DFT results

formula	system	functional	remark	E$_{ads}$ − E$_{ads}$(clean surface), positive if weaker [eV]
HCOOH adsorbed on the Mo(110) surface with 2.3 preadsorbed EtCp ligands per nm²	supercell area of 1.75 nm²	rev-vdW-DF2	this method missed its lab check on clean surfaces; the clean surface's cell may differ in width	0.21
SiH$_3$SiH$_2$ adsorbate on Si-terminated Mo$_3$Si(110) bearing 5.9 I atoms nm⁻²	supercell area of 1.35 nm²	RPBE//rev-vdW-DF2	the same calculation in rev-vdW-DF2 missed its lab check on clean surfaces; an adsorbate has partly split	2.12
H$_2$O adsorbed on the Ru(10-15) surface with 1.8 preadsorbed EtCp ligands per nm²	supercell area of 1.69 nm²	RPBE//rev-vdW-DF2	the same calculation in rev-vdW-DF2 missed its lab check on clean surfaces; the clean surface's cell may differ in width	0.34